Q: What does PBEsol give for Cs<sub>2</sub>H<sub>4</sub>AsPO<sub>8</sub> [Pm]?
A: The maximum phonon frequency at Γ (simulation cell) is 2715 1/cm.

Task: estimate the r2SCAN result for an atomically thin sheet of HfSnMoS<sub>6</sub>.
Answer: maximum phonon frequency at Γ (simulation cell) 337.9 1/cm

Task: estimate the PBEsol result for Zr2PbSiO8 [I-4m2].
Answer: maximum phonon frequency at Γ (simulation cell) 911.8 1/cm

Task: estimate the PBEsol result for MoNiAl4 [I4/mmm].
Answer: maximum phonon frequency at Γ (simulation cell) 424.3 1/cm

Task: estimate the PET-OMAD-S (machine-learned potential) result for SiC<sub>3</sub> [P-4m2].
Answer: maximum phonon frequency at Γ (simulation cell) 1034 1/cm

Q: What does LDA give for cesium bifluoride [I4/mcm]?
A: The maximum phonon frequency at Γ (simulation cell) is 1737 1/cm.

Task: estimate the PBEsol result for Na<sub>4</sub>AgAu<sub>3</sub>Te<sub>2</sub>Se<sub>2</sub> [Fmm2].
Answer: maximum phonon frequency at Γ (simulation cell) 177.3 1/cm

Q: What does PBE give for Al<sub>3</sub>InAs<sub>4</sub> [P-43m]?
A: The maximum phonon frequency at Γ (simulation cell) is 351.4 1/cm.

Q: What does MACE-MPA-0 (machine-learned potential) give for Cs<sub>2</sub>Pb<sub>2</sub>Cl<sub>3</sub>IBr<sub>2</sub> [Pmm2]?
A: The maximum phonon frequency at Γ (simulation cell) is 227.2 1/cm.

Q: What does PBEsol give for LiNbO3-type lithium tantalate?
A: The maximum phonon frequency at Γ (simulation cell) is 906.0 1/cm.

Q: What does PET-OMAD-S (machine-learned potential) give for CsRbMg2Cl6 [P-6m2]?
A: The maximum phonon frequency at Γ (simulation cell) is 382.7 1/cm.

Task: estimate the PBE result for zirconium titanate [P2<sub>1</sub>].
Answer: maximum phonon frequency at Γ (simulation cell) 735.7 1/cm

Q: What does SevenNet-0 (machine-learned potential) give for InAlSb<sub>2</sub> [P-4m2]?
A: The maximum phonon frequency at Γ (simulation cell) is 284.1 1/cm.

Q: What does MACE-MPA-0 (machine-learned potential) give for Cd<sub>2</sub>HfSiO<sub>6</sub> [Cm]?
A: The maximum phonon frequency at Γ (simulation cell) is 796.6 1/cm.

Task: estimate the MACE-MPA-0+D3(BJ) (machine-learned potential) result for t-hafnium oxide.
Answer: maximum phonon frequency at Γ (simulation cell) 709.0 1/cm

Task: estimate the r2SCAN+D3(BJ) result for zinc-blende AlP [F-43m].
Answer: maximum phonon frequency at Γ (simulation cell) 446.9 1/cm

Q: What does PET-OMat-S+D3(BJ) (machine-learned potential) give for PbCd5Se3S2Te [Cm]?
A: The maximum phonon frequency at Γ (simulation cell) is 268.1 1/cm and the energy relative to the composition-weighted average of PbCd<sub>5</sub>Se<sub>5</sub>Te and PbCd<sub>5</sub>S<sub>5</sub>Te in their Cm forms is 6.189 meV per atom.

Q: What does PET-OMAD-S (machine-learned potential) give for LiAgS [P4<sub>2</sub>/mmc]?
A: The maximum phonon frequency at Γ (simulation cell) is 369.1 1/cm.

Q: What does PBE give for BaPbTiSnO6 [F-43m]?
A: The maximum phonon frequency at Γ (simulation cell) is 739.2 1/cm.

Q: What does r2SCAN give for α-quartz germanium dioxide?
A: The maximum phonon frequency at Γ (simulation cell) is 944.0 1/cm.

Q: What does PBEsol give for CuAgGa2Se4 [I-4]?
A: The maximum phonon frequency at Γ (simulation cell) is 245.8 1/cm and the energy relative to the composition-weighted average of AgGaSe<sub>2</sub> and CuGaSe<sub>2</sub> in their I-42d forms is 8.109 meV per atom.

Q: What does GFN1-xTB (tight binding) give for Al<sub>5</sub>In<sub>3</sub>P<sub>6</sub>As<sub>2</sub> [C2]?
A: The maximum phonon frequency at Γ (simulation cell) is 416.8 1/cm and the energy relative to the composition-weighted average of In<sub>4</sub>P<sub>3</sub>As and Al<sub>4</sub>P<sub>3</sub>As in their I212121 forms is -194.1 meV per atom.

Q: What does r2SCAN give for AlGa<sub>3</sub>P<sub>3</sub>As [Cm]?
A: The maximum phonon frequency at Γ (simulation cell) is 429.3 1/cm and the energy relative to the composition-weighted average of Ga<sub>4</sub>P<sub>3</sub>As and Al<sub>4</sub>P<sub>3</sub>As in their Cm forms is 1.887 meV per atom.

Task: estimate the PBEsol result for NaYSe2 [R-3m].
Answer: maximum phonon frequency at Γ (simulation cell) 218.0 1/cm

Task: estimate the PET-OMat-S+D3(BJ) (machine-learned potential) result for 2H-tin disulfide.
Answer: maximum phonon frequency at Γ (simulation cell) 336.2 1/cm

Q: What does PET-OMAD-S (machine-learned potential) give for Te<sub>2</sub>MoO<sub>9</sub> [Cmmm]?
A: The maximum phonon frequency at Γ (simulation cell) is 844.0 1/cm.

Task: estimate the SevenNet-0 (machine-learned potential) result for AlGaPAs [Cm].
Answer: maximum phonon frequency at Γ (simulation cell) 379.2 1/cm and energy relative to the composition-weighted average of Ga<sub>2</sub>PAs and Al<sub>2</sub>PAs in their P3m1 forms -4.489 meV per atom

Task: estimate the revPBE result for an atomically thin sheet of AlBN<sub>2</sub>.
Answer: maximum phonon frequency at Γ (simulation cell) 1280 1/cm

Q: What does MACE-MPA-0+D3(BJ) (machine-learned potential) give for Pb<sub>4</sub>HfZrSn<sub>2</sub>O<sub>12</sub> [Amm2]?
A: The maximum phonon frequency at Γ (simulation cell) is 794.0 1/cm.

Q: What does PBE give for SnPb<sub>3</sub>SeS<sub>3</sub> [Pm-3m]?
A: The maximum phonon frequency at Γ (simulation cell) is 110.3 1/cm.

Q: What does r2SCAN give for NaLiCl<sub>2</sub> [P4/mmm] (remark: doubtful: the result may have an error that comes from the set-up or the analysis)?
A: The maximum phonon frequency at Γ (simulation cell) is 411.2 1/cm.

Task: estimate the Tersoff (force field) result for Si7C [P-43m].
Answer: maximum phonon frequency at Γ (simulation cell) 817.3 1/cm and ΔH<sub>mix</sub> from the Fd-3m end members C and Si -33.45 meV per atom